Relaxed structures from a DFT study of these cases:
- an O vacancy with added 2 F near the interface of monoclinic HfO2(001) on amorphous SiO2
- an O vacancy near the interface of monoclinic HfO2(001) on amorphous SiO2

They can include metastable forms and reference structures, such as a clean host or a free molecule. Learned potentials proposed many of the starting structures, and made any amorphous part.

A periodic cell (F2Hf50O177Si39, charge +2), relaxed in r2SCAN:
268
Lattice="11.4649 0 0 0.1224 11.5557 0 0 0 26.6217" pbc="T T T"
O 0.528 4.081 0.04
O 10.482 1.832 0.096
O 2.874 8.649 0.077
O 7.943 8.841 0.112
O 3.443 11.325 0.074
O 1.168 6.741 0.19
O 6.152 4.16 0.289
O 2.781 2.293 0.517
O 9.651 5.291 0.529
O 0.58 9.313 0.49
O 7.44 0.263 0.624
O 5.442 7.021 0.732
Hf 5.657 11.404 0.692
Hf 3.531 6.794 0.963
Hf 9.993 9.011 0.967
Hf 0.776 2.232 1.203
Hf 7.766 4.489 1.222
Hf 9.13 0.774 1.391
Hf 4.716 3.198 1.375
Hf 2.397 10.105 1.527
Hf 0.134 5.574 1.567
Hf 6.827 7.977 1.657
O 1.178 0.309 1.765
O 8.297 2.676 1.804
O 3.619 4.909 1.753
O 5.888 9.731 1.905
O 10.639 7.351 1.999
O 5.475 1.457 2.369
O 10.13 10.683 2.401
O 0.92 3.771 2.534
O 7.753 6.161 2.452
O 3.29 8.363 2.553
O 10.808 1.745 2.73
O 8.613 8.659 2.726
O 3.874 10.975 2.736
O 6.303 4.027 2.811
O 1.687 6.28 2.806
O 3.55 2.865 3.228
O 10.334 5.107 3.226
O 8.125 0.536 3.286
O 1.255 9.74 3.273
O 5.873 7.564 3.466
Hf 0.206 -0.001 3.644
Hf 7.15 2.294 3.66
Hf 2.625 4.626 3.689
Hf 9.509 6.961 3.694
Hf 4.839 9.347 3.722
Hf 3.956 1.058 4.003
Hf 10.874 3.344 4.141
Hf 1.776 7.934 4.119
Hf 8.666 10.285 4.095
Hf 6.325 5.688 4.154
O 1.938 0.8 4.387
O 8.866 3.013 4.496
O 4.337 5.386 4.481
O 6.653 9.976 4.511
O 11.235 7.559 4.558
O 5.876 1.284 5.037
O 10.539 10.534 5.045
O 1.321 3.629 5.093
O 8.236 5.894 5.112
O 3.656 8.252 5.144
O 11.155 1.45 5.334
O 4.353 10.741 5.312
O 6.606 3.761 5.376
O 2.076 6.075 5.41
O 8.948 8.354 5.381
O 3.613 2.036 5.906
O 1.379 8.955 5.937
O 8.272 11.275 5.945
O 10.509 4.358 5.96
O 5.984 6.642 6.035
Hf 6.25 11.094 6.22
Hf 1.602 1.732 6.278
Hf 8.495 4 6.334
Hf 10.862 8.608 6.339
Hf 3.942 6.367 6.363
Hf 9.916 0.397 6.709
Hf 5.314 2.783 6.733
Hf 3.127 9.653 6.727
Hf 0.788 5.046 6.775
Hf 7.778 7.233 6.766
O 2.15 11.434 7.026
O 8.977 2.204 7.14
O 4.389 4.556 7.148
F 6.821 9.13 7.102
O 11.325 6.843 7.23
O 10.892 10.26 7.644
O 6.219 1.074 7.663
O 1.672 3.344 7.703
O 8.604 5.623 7.743
O 4.046 7.966 7.738
O 0.103 1.279 7.942
O 4.902 10.473 7.863
O 7.037 3.624 7.996
O 2.456 5.92 8.039
O 9.345 8.174 8.027
O 8.822 0.054 8.53
O 2.055 9.305 8.536
O 4.307 2.45 8.56
O 11.177 4.693 8.62
O 6.691 7.045 8.649
Hf 7.912 1.861 8.924
Hf 1.097 11.112 8.872
Hf 3.336 4.207 8.986
Hf 5.621 8.77 9.029
Hf 10.25 6.489 9.065
Hf 4.726 0.573 9.281
Hf 0.163 2.876 9.369
Hf 7.108 5.205 9.442
Hf 2.475 7.529 9.432
Hf 9.392 9.811 9.36
O 2.714 0.292 9.615
O 7.393 9.48 9.767
O 9.64 2.412 9.887
O 5.111 4.915 9.862
O 0.53 7.088 9.932
O 11.279 10.102 10.195
O 6.612 0.802 10.277
O 2.024 3.16 10.294
O 4.365 7.702 10.328
O 8.994 5.342 10.357
O 5.061 10.278 10.434
O 0.478 0.976 10.539
O 7.329 3.28 10.537
O 2.851 5.571 10.658
O 9.708 7.895 10.726
O 4.332 1.602 11.063
O 8.984 10.954 11.116
O 2.135 8.767 11.183
O 11.25 3.839 11.266
Hf 2.347 1.18 11.521
O 6.774 6.102 11.507
Hf 9.206 3.628 11.593
Hf 4.752 5.897 11.664
Hf 0.129 8.256 11.721
Hf 7.078 10.388 11.671
Hf 10.645 0.014 11.834
Hf 6.142 2.164 11.817
F 6.001 8.551 11.925
Hf 3.985 9.371 11.93
Hf 1.565 4.545 11.998
O 3.054 11.06 12.266
Hf 8.467 7.068 12.401
O 5.031 3.882 12.479
O 1.455 6.821 12.556
O 8.221 9.047 12.614
O 11.054 9.863 12.689
O 9.671 1.654 12.816
O 2.552 2.869 12.826
O 7.244 0.656 12.884
O 7.644 3.065 13.047
O 3.973 7.587 13.019
O 0.757 0.637 13.129
O 9.342 5.021 13.063
O 5.446 10.598 13.104
O 10.504 7.115 13.217
O 3.245 5.293 13.31
O 4.797 1.658 13.594
Si 3.986 3.176 13.552
O 0.479 4.809 13.642
Si 2.685 6.795 13.63
Si 8.274 1.694 13.668
Si 10.592 5.609 13.95
Si 5.013 0.129 14.271
O 8.001 7.021 14.344
O 1.6 9.802 14.254
Si 0.832 11.27 14.458
O 10.759 11.026 14.98
O 3.875 3.502 15.085
O 2.236 7.363 15.074
O 3.871 11.13 15.058
O 8.211 1.68 15.287
O 6.117 0.29 15.416
O 10.392 5.388 15.534
Si 1.596 8.789 15.542
O 8.932 9.15 15.6
O 1.459 0.38 15.748
Si 8.192 7.712 15.8
O 11.508 8.682 15.958
Si 10.336 9.821 16.003
Si 6.895 1.419 16.263
Si 2.88 11.136 16.325
O 6.019 2.784 16.436
O 6.729 7.879 16.423
Si 4.61 3.604 16.512
O 2.471 9.585 16.662
O 4.772 5.188 16.77
O 9.002 6.891 16.957
Si 10.242 5.861 17.083
O 3.551 2.984 17.548
O 10.251 10.437 17.473
O 3.4 0.333 17.582
O 0.136 6.595 17.561
O 7.199 0.809 17.723
O 4.542 7.737 17.662
Si 6.047 8.35 17.801
Si 4.186 6.17 17.928
O 6.297 9.936 17.862
O 2.604 5.995 18.087
O 10.006 4.7 18.224
Si 3.078 1.706 18.401
O 1.501 1.73 18.713
Si 7.026 11.098 18.726
Si 1.2 6.392 18.76
Si 10.069 10.622 19.061
O 6.632 7.727 19.192
O 4.957 5.688 19.264
O 8.469 10.687 19.356
O 10.736 0.401 19.486
O 1.364 7.748 19.604
O 3.979 1.732 19.722
Si 10.71 4.407 19.696
O 0.649 5.215 19.718
Si 0.386 1.497 19.873
O 10.762 9.389 19.856
O 5.952 11.386 19.893
O 11.02 2.865 20.009
Si 6.129 6.458 20.061
O 7.375 5.482 20.327
O 1.815 10.164 20.45
Si 0.736 8.943 20.465
Si 4.822 0.785 20.714
O 9.795 4.902 20.938
O 1.191 1.036 21.227
O 5.841 1.711 21.547
O 5.462 6.84 21.5
Si 8.324 5.034 21.555
Si 2.194 11.261 21.596
O 3.802 11.552 21.587
O 5.219 4.201 21.988
O 0.535 8.499 22.019
O 7.753 3.609 22.143
Si 6.255 3.014 22.375
Si 5.027 5.705 22.567
O 8.285 6.193 22.717
O 1.695 10.622 23.03
O 3.533 5.828 23.112
Si 0.736 9.333 23.386
O 6.076 2.515 23.921
O 5.978 5.825 23.877
Si 7.373 6.594 24.007
O 10.764 9.785 23.966
O 10.125 0.686 24.321
O 7.095 8.159 24.274
O 11.21 2.982 24.404
O 1.696 4.665 24.352
O 8.264 10.412 24.501
O 3.542 1.443 24.585
Si 3.202 5.166 24.553
O 1.334 8.393 24.567
O 10.697 5.501 24.749
Si 9.797 10.755 24.791
Si 4.819 2.444 24.903
O 4.127 3.897 24.976
Si 0.314 4.352 25.047
Si 11.08 1.608 25.19
O 8.121 6.02 25.341
Si 7.264 9.409 25.295
O 1.122 1.087 25.669
O 3.403 6.219 25.718
O 5.936 10.195 25.741
Si 9.674 6.205 25.773
Si 2.758 1.101 25.963
O 10.133 7.715 26.007
Si 1.379 8.222 26.161
O 5.221 1.832 26.378
O 9.952 10.766 26.423

A periodic cell (F2Hf50O177Si39, charge +1, net moment 1 μB), relaxed in HSE06:
268
Lattice="11.4649 0 0 0.1224 11.5557 0 0 0 26.6217" pbc="T T T"
O 0.525 4.082 0.049
O 10.488 1.834 0.105
O 2.878 8.652 0.078
O 7.95 8.844 0.107
O 3.446 11.331 0.087
O 1.188 6.74 0.218
O 6.16 4.161 0.313
O 2.784 2.303 0.52
O 9.637 5.3 0.524
O 0.591 9.309 0.505
O 7.45 0.274 0.619
O 5.473 7.041 0.724
Hf 5.686 11.411 0.669
Hf 3.567 6.798 0.917
Hf 10.004 9.017 0.964
Hf 0.782 2.236 1.211
Hf 7.764 4.494 1.244
Hf 9.124 0.784 1.399
Hf 4.72 3.207 1.381
Hf 2.399 10.106 1.535
Hf 0.135 5.587 1.574
Hf 6.832 7.999 1.667
O 1.186 0.316 1.777
O 8.306 2.687 1.828
O 3.626 4.93 1.765
O 5.883 9.748 1.906
O 10.633 7.354 2.009
O 5.47 1.47 2.373
O 10.125 10.694 2.405
O 0.915 3.779 2.539
O 7.75 6.173 2.467
O 3.283 8.365 2.556
O 10.82 1.749 2.737
O 8.621 8.668 2.731
O 6.31 4.034 2.828
O 1.661 6.273 2.839
O 3.861 10.973 2.759
O 3.542 2.872 3.221
O 10.326 5.111 3.227
O 8.124 0.541 3.286
O 1.252 9.745 3.273
O 5.871 7.575 3.467
Hf 0.209 0.002 3.645
Hf 7.153 2.299 3.664
Hf 2.626 4.635 3.691
Hf 9.51 6.963 3.698
Hf 4.832 9.352 3.723
Hf 3.951 1.067 4.003
Hf 10.873 3.351 4.148
Hf 1.772 7.938 4.121
Hf 8.662 10.294 4.099
Hf 6.32 5.701 4.165
O 1.935 0.808 4.396
O 8.867 3.016 4.51
O 4.336 5.391 4.496
O 6.65 9.984 4.515
O 11.231 7.565 4.569
O 5.87 1.294 5.04
O 10.532 10.546 5.047
O 1.315 3.642 5.098
O 8.231 5.905 5.125
O 3.649 8.263 5.149
O 11.159 1.456 5.338
O 4.36 10.747 5.316
O 6.612 3.767 5.382
O 2.082 6.083 5.422
O 8.954 8.358 5.393
O 3.612 2.05 5.897
O 1.374 8.968 5.927
O 8.269 11.289 5.936
O 10.508 4.37 5.958
O 5.985 6.654 6.038
Hf 6.249 11.105 6.216
Hf 1.604 1.74 6.278
Hf 8.499 4.007 6.336
Hf 10.867 8.615 6.344
Hf 3.941 6.377 6.37
Hf 9.913 0.403 6.712
Hf 5.309 2.797 6.735
Hf 3.118 9.662 6.73
Hf 0.787 5.058 6.784
Hf 7.781 7.24 6.777
O 2.154 11.446 7.031
O 8.975 2.208 7.144
F 6.828 9.14 7.104
O 4.391 4.568 7.155
O 11.322 6.853 7.243
O 10.885 10.268 7.644
O 6.21 1.085 7.666
O 1.664 3.352 7.705
O 4.044 7.979 7.743
O 8.6 5.627 7.757
O 0.107 1.278 7.943
O 4.905 10.48 7.862
O 7.041 3.626 7.993
O 2.46 5.924 8.045
O 9.348 8.175 8.049
O 8.814 0.055 8.52
O 4.298 2.46 8.548
O 2.046 9.311 8.515
O 11.17 4.697 8.614
O 6.691 7.052 8.643
Hf 7.908 1.858 8.912
Hf 1.098 11.115 8.875
Hf 3.333 4.22 8.992
Hf 5.619 8.775 9.022
Hf 10.256 6.492 9.077
Hf 4.707 0.589 9.28
Hf 0.171 2.878 9.369
Hf 7.106 5.208 9.442
Hf 9.384 9.826 9.371
Hf 2.478 7.555 9.457
O 2.71 0.302 9.617
O 7.384 9.487 9.769
O 9.639 2.415 9.869
O 5.116 4.921 9.856
O 0.534 7.082 9.943
O 11.262 10.126 10.188
O 6.604 0.797 10.286
O 2.017 3.186 10.295
O 4.396 7.718 10.333
O 8.984 5.357 10.384
O 5.066 10.289 10.436
O 7.337 3.275 10.525
O 0.479 0.978 10.552
O 2.868 5.583 10.666
O 9.715 7.874 10.768
O 4.333 1.622 11.049
O 2.151 8.76 11.149
O 8.972 10.925 11.139
O 11.241 3.854 11.236
Hf 2.35 1.174 11.537
O 6.774 6.11 11.491
Hf 9.218 3.588 11.575
Hf 7.035 10.453 11.62
Hf 4.746 5.919 11.651
Hf 0.173 8.215 11.746
Hf 6.124 2.191 11.817
Hf 10.775 11.516 11.838
Hf 3.961 9.399 11.933
Hf 1.545 4.553 12.015
F 6.039 8.611 11.984
O 3.034 11.074 12.268
Hf 8.515 6.945 12.376
O 5.042 3.912 12.471
O 1.458 6.763 12.594
O 8.253 9.062 12.639
O 11.076 9.817 12.689
O 9.655 1.65 12.793
O 2.558 2.882 12.824
O 7.229 0.681 12.875
O 7.646 3.076 13.035
O 9.329 5.005 13.044
O 3.97 7.579 12.995
O 5.449 10.645 13.092
O 0.716 0.625 13.155
O 10.525 7.048 13.235
O 3.268 5.272 13.331
Si 3.978 3.243 13.547
O 4.804 1.71 13.579
O 0.441 4.674 13.642
Si 2.698 6.781 13.628
Si 8.268 1.705 13.653
Si 10.606 5.534 13.947
Si 5.011 0.178 14.245
O 7.969 7.013 14.288
O 1.62 9.801 14.268
Si 0.816 11.248 14.47
O 10.759 10.978 15.014
O 3.866 11.206 15.041
O 3.895 3.506 15.095
O 2.289 7.371 15.076
O 8.208 1.697 15.273
O 6.108 0.328 15.402
O 10.384 5.309 15.527
Si 1.649 8.793 15.548
O 8.99 9.058 15.591
O 1.437 0.363 15.763
Si 8.187 7.653 15.755
O 0.112 8.67 16.008
Si 10.363 9.761 16.023
Si 6.899 1.435 16.254
Si 2.885 11.156 16.309
O 6.74 7.878 16.403
O 6.034 2.804 16.461
Si 4.62 3.612 16.52
O 2.541 9.594 16.648
O 4.763 5.195 16.782
O 8.956 6.791 16.916
Si 10.21 5.788 17.065
O 10.224 10.352 17.5
O 3.387 0.35 17.577
O 3.561 2.992 17.554
O 0.09 6.538 17.554
O 7.205 0.802 17.704
O 4.557 7.737 17.661
Si 6.069 8.334 17.786
Si 4.17 6.181 17.93
O 6.327 9.916 17.872
O 2.585 6.028 18.084
O 9.989 4.632 18.214
Si 3.074 1.717 18.397
O 1.5 1.755 18.714
Si 1.161 6.366 18.748
Si 7.032 11.102 18.717
Si 10.06 10.608 19.071
O 6.644 7.694 19.173
O 4.928 5.692 19.268
O 10.751 0.388 19.44
O 8.467 10.716 19.375
O 1.282 7.715 19.605
O 3.965 1.73 19.724
Si 10.696 4.367 19.685
O 0.637 5.17 19.695
Si 0.388 1.479 19.863
O 10.734 9.402 19.919
O 5.945 11.398 19.869
O 11.009 2.833 20.031
Si 6.12 6.441 20.049
O 7.351 5.448 20.311
Si 0.708 8.917 20.489
O 1.814 10.11 20.455
Si 4.815 0.78 20.701
O 9.775 4.88 20.913
O 1.19 0.989 21.204
O 5.826 1.706 21.539
Si 8.308 5.016 21.537
O 5.462 6.834 21.487
Si 2.196 11.221 21.584
O 3.801 11.524 21.561
O 5.228 4.199 21.991
O 0.531 8.472 22.042
O 7.747 3.592 22.137
Si 6.249 3.002 22.374
Si 5.031 5.705 22.561
O 8.277 6.19 22.678
O 1.709 10.593 23.02
O 3.535 5.816 23.096
Si 0.739 9.32 23.4
O 6.067 2.49 23.912
O 5.988 5.847 23.858
Si 7.387 6.607 23.98
O 10.774 9.799 23.962
O 10.138 0.692 24.332
O 7.121 8.171 24.254
O 11.222 2.984 24.416
O 1.708 4.66 24.362
Si 3.215 5.167 24.549
O 8.278 10.417 24.501
O 3.534 1.438 24.589
O 1.328 8.392 24.588
O 10.715 5.502 24.758
Si 9.808 10.761 24.8
Si 4.811 2.437 24.9
O 4.139 3.892 24.951
Si 0.328 4.353 25.058
Si 11.088 1.613 25.206
O 8.147 6.029 25.297
Si 7.278 9.412 25.291
O 1.129 1.096 25.686
O 3.44 6.22 25.695
O 5.948 10.191 25.728
Si 9.684 6.21 25.769
Si 2.768 1.106 25.977
O 10.148 7.712 26.018
Si 1.38 8.214 26.183
O 5.208 1.832 26.375
O 9.969 10.764 26.422

A periodic cell (F2Hf50O177Si39), relaxed in HSE06:
268
Lattice="11.4649 0 0 0.1224 11.5557 0 0 0 26.6217" pbc="T T T"
O 0.524 4.082 0.044
O 10.49 1.834 0.098
O 2.876 8.652 0.071
O 7.951 8.848 0.103
O 3.448 11.331 0.075
O 1.183 6.738 0.21
O 6.162 4.163 0.303
O 2.779 2.304 0.507
O 9.643 5.299 0.523
O 0.589 9.31 0.499
O 7.45 0.277 0.605
O 5.468 7.05 0.712
Hf 5.683 11.416 0.68
Hf 3.565 6.801 0.927
Hf 10.003 9.019 0.967
Hf 0.781 2.237 1.212
Hf 7.763 4.494 1.241
Hf 9.12 0.787 1.396
Hf 4.725 3.211 1.38
Hf 2.401 10.108 1.532
Hf 0.137 5.587 1.578
Hf 6.832 7.995 1.665
O 1.189 0.319 1.766
O 8.31 2.689 1.816
O 3.632 4.931 1.757
O 5.892 9.749 1.899
O 10.635 7.356 2
O 5.471 1.469 2.357
O 10.126 10.694 2.391
O 0.917 3.779 2.534
O 7.749 6.174 2.456
O 3.286 8.368 2.544
O 10.82 1.749 2.729
O 8.623 8.666 2.72
O 3.87 10.976 2.74
O 6.311 4.031 2.818
O 1.671 6.275 2.826
O 3.547 2.875 3.21
O 10.331 5.114 3.221
O 8.122 0.543 3.27
O 1.256 9.749 3.262
O 5.867 7.573 3.453
Hf 0.212 0.007 3.645
Hf 7.158 2.303 3.667
Hf 2.629 4.638 3.695
Hf 9.511 6.968 3.701
Hf 4.836 9.357 3.72
Hf 3.954 1.07 4.001
Hf 1.774 7.941 4.122
Hf 8.664 10.295 4.096
Hf 10.876 3.353 4.152
Hf 6.323 5.702 4.167
O 1.939 0.809 4.384
O 8.87 3.019 4.499
O 4.34 5.389 4.488
O 6.653 9.976 4.507
O 11.234 7.567 4.559
O 5.872 1.297 5.02
O 10.534 10.555 5.031
O 1.321 3.648 5.09
O 8.233 5.913 5.11
O 3.652 8.271 5.134
O 11.167 1.463 5.327
O 4.364 10.756 5.299
O 6.617 3.771 5.373
O 2.088 6.09 5.41
O 8.959 8.366 5.377
O 3.615 2.057 5.883
O 10.511 4.374 5.948
O 1.377 8.973 5.912
O 8.269 11.3 5.91
O 5.986 6.662 6.024
Hf 6.251 11.108 6.215
Hf 1.608 1.744 6.282
Hf 8.5 4.011 6.341
Hf 10.868 8.618 6.347
Hf 3.945 6.381 6.373
Hf 9.911 0.407 6.71
Hf 5.311 2.801 6.739
Hf 3.125 9.666 6.727
Hf 0.789 5.063 6.79
Hf 7.781 7.25 6.78
O 2.163 11.452 7.02
O 8.983 2.216 7.131
F 6.847 9.159 7.111
O 4.401 4.576 7.152
O 11.333 6.861 7.235
O 6.209 1.089 7.638
O 10.892 10.275 7.623
O 1.671 3.352 7.694
O 8.602 5.636 7.73
O 4.049 7.988 7.72
O 4.912 10.481 7.84
O 0.109 1.281 7.933
O 7.047 3.628 7.988
O 2.466 5.922 8.03
O 9.348 8.185 8.026
O 8.801 0.051 8.483
O 4.297 2.462 8.537
O 2.041 9.312 8.493
O 11.181 4.697 8.6
O 6.696 7.057 8.633
Hf 7.913 1.863 8.92
Hf 1.098 11.117 8.87
Hf 3.338 4.22 8.997
Hf 5.619 8.785 9.043
Hf 10.248 6.5 9.082
Hf 4.718 0.581 9.282
Hf 0.164 2.883 9.372
Hf 2.463 7.555 9.445
Hf 9.369 9.834 9.38
Hf 7.114 5.216 9.453
O 2.704 0.307 9.611
O 7.385 9.473 9.806
O 9.644 2.408 9.867
O 5.119 4.921 9.855
O 0.542 7.055 9.935
O 6.59 0.846 10.238
O 11.26 10.127 10.168
O 2.018 3.182 10.289
O 9.003 5.309 10.317
O 4.366 7.685 10.29
O 5.012 10.29 10.399
O 0.479 0.98 10.545
O 7.337 3.288 10.527
O 2.862 5.573 10.66
O 9.735 7.862 10.722
O 4.323 1.623 11.043
O 2.131 8.773 11.122
O 8.981 10.993 11.091
O 11.248 3.851 11.237
Hf 2.347 1.18 11.528
O 6.785 6.12 11.495
Hf 9.21 3.621 11.578
Hf 4.756 5.932 11.64
Hf 0.143 8.215 11.724
Hf 6.133 2.162 11.796
Hf 7.139 10.319 11.757
Hf 10.767 11.529 11.821
F 5.932 8.563 11.884
Hf 3.937 9.414 11.904
Hf 1.544 4.559 12.016
O 3.034 11.093 12.286
O 5.043 3.901 12.454
Hf 8.455 7.096 12.503
O 1.441 6.776 12.575
O 8.176 8.998 12.694
O 11.087 9.831 12.672
O 9.66 1.646 12.803
O 2.559 2.881 12.825
O 7.235 0.651 12.883
O 7.631 3.055 13.029
O 3.946 7.599 12.981
O 9.351 4.968 13.058
O 5.446 10.598 13.111
O 0.707 0.628 13.163
O 10.502 7.064 13.25
O 3.269 5.288 13.313
Si 3.994 3.22 13.526
O 4.811 1.69 13.57
Si 8.268 1.693 13.643
Si 2.684 6.788 13.606
O 0.457 4.709 13.656
Si 10.594 5.539 13.949
Si 5.009 0.157 14.235
O 1.611 9.786 14.266
O 8.024 6.87 14.434
Si 0.796 11.227 14.456
O 10.741 10.943 15.008
O 3.851 11.227 15.041
O 3.919 3.513 15.072
O 2.282 7.354 15.069
O 8.205 1.686 15.269
O 6.098 0.311 15.407
O 10.393 5.322 15.545
Si 1.65 8.777 15.543
O 8.994 9.013 15.66
O 1.406 0.33 15.77
Si 8.217 7.594 15.846
O 0.122 8.655 16.031
Si 10.368 9.74 16.036
Si 6.899 1.421 16.242
Si 2.869 11.142 16.3
O 6.035 2.787 16.468
Si 4.624 3.599 16.505
O 6.762 7.83 16.476
O 2.554 9.573 16.637
O 4.771 5.177 16.796
O 8.993 6.772 17.034
Si 10.247 5.763 17.091
O 3.553 2.971 17.528
O 10.257 10.368 17.504
O 3.36 0.327 17.583
O 0.138 6.502 17.572
O 7.216 0.793 17.697
O 4.561 7.724 17.696
Si 6.069 8.331 17.823
Si 4.195 6.16 17.95
O 6.322 9.915 17.878
O 2.617 5.99 18.137
O 10.038 4.598 18.239
Si 3.071 1.705 18.386
O 1.5 1.761 18.728
Si 7.044 11.099 18.711
Si 1.19 6.348 18.777
Si 10.075 10.608 19.073
O 6.637 7.727 19.23
O 4.971 5.676 19.28
O 8.479 10.707 19.369
O 10.755 0.389 19.467
O 1.306 7.711 19.614
O 3.973 1.722 19.707
Si 10.721 4.359 19.72
O 0.658 5.17 19.745
Si 0.4 1.474 19.883
O 10.751 9.399 19.918
O 5.967 11.401 19.873
O 11.03 2.828 20.084
Si 6.135 6.45 20.076
O 7.375 5.468 20.333
Si 0.723 8.914 20.489
O 1.831 10.107 20.457
Si 4.827 0.782 20.691
O 9.79 4.878 20.939
O 1.211 0.981 21.218
O 5.831 1.717 21.528
O 5.462 6.836 21.507
Si 8.323 5.021 21.559
Si 2.218 11.214 21.588
O 3.821 11.522 21.557
O 5.228 4.202 21.994
O 0.541 8.471 22.041
O 7.749 3.597 22.147
Si 6.25 3.006 22.376
Si 5.031 5.703 22.575
O 8.286 6.191 22.703
O 1.732 10.582 23.022
O 3.534 5.82 23.102
Si 0.748 9.318 23.4
O 6.064 2.487 23.909
O 5.99 5.838 23.87
O 10.782 9.809 23.948
Si 7.384 6.608 23.998
O 10.133 0.694 24.325
O 7.11 8.171 24.259
O 11.222 2.982 24.411
O 1.7 4.666 24.355
O 8.282 10.409 24.488
O 3.531 1.439 24.581
Si 3.207 5.169 24.554
O 1.326 8.386 24.585
O 10.704 5.497 24.753
Si 9.809 10.76 24.793
Si 4.807 2.437 24.898
O 4.134 3.892 24.938
Si 0.323 4.353 25.057
Si 11.089 1.61 25.201
O 8.142 6.032 25.315
Si 7.276 9.418 25.293
O 1.129 1.087 25.669
O 3.435 6.219 25.699
O 5.948 10.2 25.723
Si 9.685 6.212 25.774
Si 2.765 1.104 25.971
O 10.147 7.715 26.008
Si 1.378 8.212 26.183
O 5.205 1.836 26.369
O 9.971 10.762 26.412
